DFT results

Task: estimate the HSEsol result for tetragonal MnPt5Ga4 (space group P4/mmm).
Answer: computed Eg 0.0 eV

Q: What does WC give for monoclinic MnAu6Zn (space group C2/m)?
A: The net magnetization is 0.5 μB/atom.

Q: What does rVV10 give for trigonal TaSn3SSe7 (space group P3m1) ((0001) in-plane biaxial strain of -0.5%)?
A: The electronic density of states near the Fermi level (within about 0.4 eV) is 0.257 states/eV per atom, the total energy per atom referenced to zero strain is 0.448 meV/atom and the average in-plane normal stress (+ tensile, − compressive) is -0.600 GPa.

Q: What does GGA-PBEsol give for hexagonal Ta2HfC (space group P63/mmc) (at a pressure of 15 GPa)?
A: The electronic density of states near the Fermi level (within about 0.2 eV) is 0.842 states/eV per atom.

Q: What does vdW-DF2 give for orthorhombic Ga4Al3P2As5 (space group Imm2)?
A: The reciprocal of the direction-averaged inverse hole effective mass is 0.189 m_e.

Q: What does OFR2 give for BaRhSi (space group P213) (remark: doubtful: it includes the strain energy of another functional's geometry)?
A: The formation energy from the elements is -0.7 eV per atom.

Q: What does r²SCAN give for Ru3Al5 (space group C2/m)?
A: The crystallographic density Dx is 6.597 g/cc, the average nearest-neighbour interatomic distance is 2.540 angstrom, the unit-cell parameter a is 8.926 angstrom, the b-axis lattice constant is 3.121 angstrom, the cell length c is 8.616 angstrom and the β (conventional cell) is 113.2 deg.

Task: estimate the r²SCAN result for rhombohedral In4Al3Sb2As5 (space group R3m) ((10-10) in-plane biaxial strain of -1.6%).
Answer: total energy per atom referenced to zero strain 5.075 meV/atom and average in-plane normal stress (+ tensile, − compressive) -1.875 GPa